Calculated properties

a mean-field microkinetic model on optB88-vdW//rev-vdW-DF2 (worse than guessing on published processes) gives rhodium deposition on Rh(211) via successive Rh(EtCp)(chd) and O₃ thermal ALD half-cycles (doses: 10 Pa for 2 s then 100 Pa for 10 s, with 5 s purges, chd: 1,3-cyclohexadiene) (remark: this model missed its lab check; every site acts as a step edge in the model; the precursor already loosens a ligand as it lands; the model has no sink for the precursor's carbon, so any that stays limits growth; crowding rests on a rough rule; saturation is unsure, as dense layers rebuild the surface; self-limited growth) a net Rh GPC at 200 °C of 2.9 atoms/nm², a net Rh GPC at 300 °C of 3.5 atoms/nm² and a net Rh GPC at 400 °C of 3.9 atoms/nm².